At the DFT-PBEsol level, a (0 1 0) slab of Ca2Cu2Ga [C2/c] (11.1 Å thick film) shows a work function φ of 3.15 eV.